First-principles data

compound & space group & functional & r2SCAN high-frequency relative permittivity \\
\hline
AlCa$_{2}$LiMg$_{2}$N$_{4}$ & P2$_{1}$/c, No. 14 & r²SCAN & 4.99 \\